r²SCAN predicts that a defect pair of a W vacancy and a Nb-on-W substitution (VW–NbW) in 2H-WS2 (2H stacking, cell parameters taken from experiment, defect charge -1) (remark: such values missed their lab check, which had only other elements) has an initial-state S 2p core-level binding energy shift relative to the pristine crystal, averaged over 2 atoms at 3.7 Å from the defect center (higher value of 2 inequivalent site types at that distance) of -0.67 eV, a W 4f binding energy shift relative to defect-free bulk in the initial-state approximation (single atom 4.1 Å from the defect centre) of -0.10 eV, a W 4f binding energy shift from the defect-free crystal in the initial-state approximation, for one atom 4.2 Å from the defect centre (lower value of 2 site types at this distance) of -0.41 eV, an initial-state W 4f core-level binding energy shift relative to the pristine crystal for an atom 4.2 Å from the defect center (higher value of 2 inequivalent site types at that distance) of -0.11 eV, a W 4f binding energy shift from the defect-free crystal in the initial-state approximation, for one atom 4.7 Å from the defect centre (lower value of 2 site types at this distance) of -0.43 eV and an initial-state W 4f core-level binding energy shift relative to the pristine crystal for an atom 4.7 Å from the defect center (higher value of 2 inequivalent site types at that distance) of -0.12 eV.